DFT results

antimony telluride, primary Te recoil, tetradymite structure, PKA bonded to 6 Sb, 140-atom supercell at 0 K, r2SCAN+rVV10 lattice, recoil about 3° off a bond axis, pointing toward that neighbour, 3° from the nearest bond direction, 132° from the c axis, impact parameter 0.2 Å with the Sb atom 3.2 Å ahead | r2SCAN molecular dynamics | highest kinetic energy reached by any atom except the primary knock-on atom after a recoil of 6.91 eV: 3.4 eV | highest kinetic energy reached by any atom except the primary knock-on atom after a recoil of 8.29 eV: 4.4 eV | highest kinetic energy reached by any atom except the primary knock-on atom after a recoil of 9.09 eV: 5.1 eV | highest kinetic energy reached by any atom except the primary knock-on atom after a recoil of 9.95 eV: 5.8 eV
gallium nitride in P63mc, No. 186, primary Ga recoil, wurtzite lattice, 4 N nearest neighbours, simulation cell of 192 atoms at 0 K, initial velocity at roughly 3° to [0001] and 3° to the direction towards a bonded neighbour, along a line passing 0.1 Å from the N atom 1.9 Å in front | r2SCAN molecular dynamics | highest kinetic energy reached by any atom except the primary knock-on atom after a recoil of 11.9 eV: 4.0 eV | highest kinetic energy reached by any atom except the primary knock-on atom after a recoil of 14.3 eV: 4.9 eV | highest kinetic energy reached by any atom except the primary knock-on atom after a recoil of 17.2 eV: 6.2 eV | highest kinetic energy reached by any atom except the primary knock-on atom after a recoil of 20.6 eV: 7.7 eV | highest kinetic energy reached by any atom except the primary knock-on atom after a recoil of 24.8 eV: 9.6 eV | highest kinetic energy reached by any atom except the primary knock-on atom after a recoil of 29.7 eV: 11.9 eV